a-Al₂O₃-ZrO₂-HfO₂ (36.1 mol% ZrO₂ and 25 mol% HfO₂, balance Al₂O₃) by r2SCAN+rVV10 (remark: a learned potential made the glass; this method failed its lab check; its conductivities tend to be low) → Allen-Feldman thermal conductivity at 300 K 1.03 W/(m K), thermal diffusivity at 300 K 0.412 mm²/s